compound & symmetry & case & theory & theoretical widest gap near the Fermi level [eV] & theoretical gap between filled and empty levels [eV] \\
\hline
Mg2Sn2GeO8 & C2/m & point defect Si(Sn), 1/4 substitution & DFT (r2SCAN) & 3.279 & 3.279 \\